Pt2HfLaGe2 (P-3m1, trigonal) by SevenNet-l3i5 (machine-learned potential) → elastic constant C44 26.74 GPa, ν_VRH 0.387, polycrystalline longitudinal sound velocity 3.646 km/s, polycrystalline transverse sound velocity 1.565 km/s, Debye temperature from elastic wave velocities 192.9 K
NbKRb2O4 (I-42m, tetragonal) by SevenNet-l3i5+D3(BJ) (machine-learned potential) → elastic constant C44 8.50 GPa, ν_VRH 0.381, polycrystalline longitudinal sound velocity 3.793 km/s, polycrystalline transverse sound velocity 1.664 km/s, Debye temperature from elastic wave velocities 195.4 K
Cd3Co2Ni (P4/mmm, tetragonal) by PET-OMat-S (machine-learned potential) → elastic constant C44 76.83 GPa, ν_VRH 0.387
InPO2 (R-3m, rhombohedral) by SevenNet-l3i5 (machine-learned potential) (remark: doubtful: it relaxed to a cell whose proportions differ from the given one's by over 8%) → elastic constant C44 21.92 GPa, ν_VRH 0.380, polycrystalline longitudinal sound velocity 5.459 km/s, polycrystalline transverse sound velocity 2.405 km/s, Debye temperature from elastic wave velocities 324.3 K
PbGe7 (P3m1, trigonal) by PET-MAD-S 1.6 (machine-learned potential) → elastic constant C44 26.25 GPa, ν_VRH 0.266, polycrystalline longitudinal sound velocity 4.009 km/s, polycrystalline transverse sound velocity 2.265 km/s, Debye temperature from elastic wave velocities 255.5 K
CsZnGaF6 (P312) by SevenNet-l3i5 (machine-learned potential) → elastic constant C44 10.72 GPa, ν_VRH 0.328, polycrystalline longitudinal sound velocity 3.663 km/s, polycrystalline transverse sound velocity 1.854 km/s, Debye temperature from elastic wave velocities 234.8 K
Zn5STe4 (R3m, rhombohedral) by PET-MAD-S 1.6 (machine-learned potential) → elastic constant C44 23.37 GPa, ν_VRH 0.282, polycrystalline longitudinal sound velocity 3.970 km/s, polycrystalline transverse sound velocity 2.186 km/s, Debye temperature from elastic wave velocities 242.7 K
CuSr2LiSb2 (P-6m2, hexagonal) by PET-MAD-S 1.6 (machine-learned potential) → elastic constant C44 30.18 GPa, ν_VRH 0.195, polycrystalline longitudinal sound velocity 4.050 km/s, polycrystalline transverse sound velocity 2.493 km/s, Debye temperature from elastic wave velocities 273.1 K
Au3Co (P4/mmm, tetragonal) by EAM (force field) (remark: not the ground state) → elastic constant C44 55.73 GPa, ν_VRH 0.400, polycrystalline longitudinal sound velocity 3.595 km/s, polycrystalline transverse sound velocity 1.471 km/s, Debye temperature from elastic wave velocities 198.8 K
Ca2RbCsSb2 (P4mm, tetragonal) by PET-OMat-S (machine-learned potential) → elastic constant C44 5.89 GPa, ν_VRH 0.280, polycrystalline longitudinal sound velocity 2.877 km/s, polycrystalline transverse sound velocity 1.592 km/s, Debye temperature from elastic wave velocities 150.8 K
Ga3LiSc2 (P3m1, trigonal) by PET-MAD-S 1.6 (machine-learned potential) → elastic constant C44 59.02 GPa, ν_VRH 0.195, polycrystalline longitudinal sound velocity 5.364 km/s, polycrystalline transverse sound velocity 3.302 km/s, Debye temperature from elastic wave velocities 415.5 K
SnPb3MgTe5 (R3m, rhombohedral) by PET-OMAD-S (machine-learned potential) → elastic constant C44 34.83 GPa, ν_VRH 0.287, polycrystalline longitudinal sound velocity 3.026 km/s, polycrystalline transverse sound velocity 1.653 km/s, Debye temperature from elastic wave velocities 174.0 K